{"compound": "AgAuPdSn", "space_group": "F-43m, cubic", "system": "(110) surface plane, 4.6 Å thick layer", "method": "HSE06 hybrid DFT", "remark": "doubtful: it includes the strain energy of another functional's geometry", "surface formation energy [J m-2]": 0.74}
{"compound": "NaCd2InS4", "space_group": "I-42m, tetragonal", "system": "(100) surface plane, 15.1 Å thick layer", "method": "r²SCAN+SOC", "remark": "doubtful: it includes the strain energy of another functional's geometry", "surface formation energy [J m-2]": 0.61}
{"compound": "W3CrB4", "space_group": "Imm2, orthorhombic", "system": "(100) surface plane, 7.7 Å thick layer", "method": "DFT (PBEsol)", "calculated VBM–CBM gap [eV]": 0.00}
{"compound": "ScTaCr4", "space_group": "F-43m", "method": "r2SCAN meta-GGA", "lattice parameter a [Å]": 6.959}
{"compound": "La14InAl", "space_group": "P4/mmm", "method": "DFT (PBEsol)", "N(E) within ~0.4 eV of E_F [states/eV per atom]": 1.344}
{"compound": "La2ZnCrO6", "space_group": "R-3, rhombohedral", "system": "neutral La monovacancy (V_La), cell size N_atoms = 40", "method": "PBEsol+U", "total magnetic moment per cell [Bohr magnetons]": 5, "maximum atom-resolved spin moment [Bohr magnetons]": 1.985}
{"compound": "Na2BeS2", "space_group": "C2/c, monoclinic", "system": "P replacing S (P_S), 1 of 12 replaced", "method": "DFT (PBEsol)", "remark": "doubtful: it relaxed to a cell whose proportions differ from the given one's by over 8%", "calculated largest energy gap near the Fermi level [eV]": 2.496, "calculated HOMO-LUMO energy gap ΔE_HL [eV]": 0.450}
{"compound": "TiMn7In", "space_group": "Imm2, orthorhombic", "method": "MACE-MPA-0 (machine-learned potential)", "remark": "doubtful: it relaxed to a cell whose proportions differ from the given one's by over 8%", "formation energy from the elements [eV atom⁻¹]": 0.03}